DFT results

| Formula | Symmetry | Case | Functional | Remark | Surface energy per unit area [J/m^2] |
|---|---|---|---|---|---|
| Cu₂GeS₂Te (100) | #44 | 5.9 Å thick film | r2SCAN meta-GGA | - | 0.41 |
| Ta₄W (100) | #87 | 3.6 Å thick film | GAM | - | 3.62 |
| SrZn2Sn2 | P21/m | (010) surface, 4.5 Å film | HSE06 hybrid DFT | doubtful: it includes the strain energy of another functional's geometry | 0.62 |
| Ba₂SrS₃ (101̄0) | #164 | 3.8 Å thick film | DFT (PBEsol) | - | 0.77 |
| Sr₂YSbO₆ (112̄0) | #148 | 5.9 Å thick film | DFT (PBEsol) | - | 1.15 |
| SrLaGe₄ (100) | #119 | 9.0 Å thick film | HSE06 hybrid DFT | doubtful: it includes the strain energy of another functional's geometry | 0.76 |
| CaY₃ (101̄0) | #194 | 12.6 Å thick film | DFT (PBEsol) | - | 0.80 |
| GaAl₄N₂P₃ (100) | #119 | 7.2 Å thick film | mBEEF | doubtful: it includes the strain energy of another functional's geometry | 0.83 |
| CaPuO₄ (112̄0) | #166 | 7.7 Å thick film | PBEsol+U | doubtful: it includes the strain energy of another functional's geometry | 0.77 |
| Ga₃B₂NP₄ (112̄0) | #160 | 6.9 Å thick film | HSE06 hybrid DFT | doubtful: it includes the strain energy of another functional's geometry | 0.71 |
| BaWFeP₂ (100) | #119 | 5.8 Å thick film | r2SCAN meta-GGA | doubtful | 1.46 |
| PtCuAl₄ (100) | #12 | 20.2 Å thick film | TM | doubtful: it includes the strain energy of another functional's geometry | 1.50 |
| TiIn (001) | #51 | 10.2 Å thick film | DFT-LDA | doubtful: it includes the strain energy of another functional's geometry | 1.44 |
| tetragonal U₃Si (101) | - | 7.3 Å thick film | PBEsol+SOC | doubtful: it includes the strain energy of another functional's geometry | 2.04 |
| Ti₄SnC₂P (112̄0) | #187 | 6.3 Å thick film | DFT-LDA | doubtful: it includes the strain energy of another functional's geometry | 2.57 |
| LaAg2Si2 | I4/mmm | (100) surface, 8.5 Å film | PET-OMat-S (machine-learned potential) | - | 1.18 |
| SrIrCuZn (112̄0) | #160 | 10.7 Å thick film | DFT-LDA | doubtful: it includes the strain energy of another functional's geometry | 1.27 |
| MgHfAs2 | R-3m | (11-20) surface, 11.4 Å film | SevenNet-l3i5 (machine-learned potential) | - | 0.91 |
| RbHS (112̄0) | #160 | 15.5 Å thick film | r2SCAN+D3(BJ) | - | 0.28 |
| RbLi₂AcBi₂ (112̄0) | #164 | 9.8 Å thick film | BEEF-vdW | doubtful: it includes the strain energy of another functional's geometry | 0.51 |
| Sc3BC3 | P4/mmm | (110) surface, 4.7 Å film | r2SCAN meta-GGA | - | 1.25 |
| Mg₄Sn₃ (100) | #71 | 8.1 Å thick film | MACE-MPA-0 (machine-learned potential) | - | 0.55 |
| RhGe₄ (101̄0) | #152 | 14.3 Å thick film | HISS | doubtful: it includes the strain energy of another functional's geometry | 1.13 |
| IrRhPd (101̄1) | #164 | 9.2 Å thick film | TM | doubtful: it includes the strain energy of another functional's geometry | 2.62 |